## gaseous Si(SiH3)3⁺, singlet, cation of: tris(silyl)silicon
ωB97X-D3(BJ) results
zero-point energy: 2.059 eV

## gaseous RuH(PF3)2, name: hydridobis(trifluorophosphine)ruthenium
ωB97X-D3(BJ) results
zero-point energy: 0.799 eV

## gaseous InMe2(OH)⁺, doublet, cation of: hydroxodimethylindium
ωB97X-D3(BJ) results
zero-point energy: 2.250 eV

## gaseous GeMeF3⁻, doublet, anion of: trifluoro(methyl)germane
ωB97X-D3(BJ) results
zero-point energy: 1.132 eV
lowest harmonic wavenumber: 72 cm-1
highest harmonic wavenumber: 3159 cm-1

## gaseous NiH(dmap)⁺, doublet, cation of: (1-dimethylamino-2-propoxo)hydridonickel
ωB97X-D3(BJ) results
zero-point energy: 4.979 eV

## gaseous AsF3⁻, doublet, anion of: arsenic trifluoride
ωB97X-D3(BJ) results
zero-point energy: 0.129 eV

## gaseous MoO(acac)⁺, triplet, cation of: (acetylacetonato)oxomolybdenum
ωB97X-D3(BJ) results
zero-point energy: 3.166 eV

## gaseous RhCl(OH)⁻, triplet, anion of: chloro(hydroxo)rhodium
ωB97X-D3(BJ) results
zero-point energy: 0.344 eV

## gaseous SeH(OiPr)⁺, doublet, cation of: hydrido(isopropoxo)selenium
ωB97X-D3(BJ) results
remark: the ion is at best metastable
zero-point energy: 2.908 eV

## gaseous SbH2⁺, singlet, cation of: antimony dihydride
ωB97X-D3(BJ) results
zero-point energy: 0.311 eV

## gaseous VCl3(NHMe)⁻, triplet, anion of: trichloro(methylamido)vanadium
ωB97X-D3(BJ) results
zero-point energy: 1.545 eV

## gaseous NbS⁺, triplet, cation of: niobium monosulfide
ωB97X-D3(BJ) results
zero-point energy: 0.039 eV
harmonic wavenumber: 636 cm-1